Simulation summary

L12 Fe₃Pt by v2-sregTM -> magnetic moment 2.19 μB per atom; vs measured: saturation moment per atom = 2.2 μB (Cu3Au (L1_2) type, ordered, extrapolated to 0 K, magnetization)
rhombohedral FeNiHf₂O₆ [R3] by SCAN -> magnetic moment 0.60 μB per atom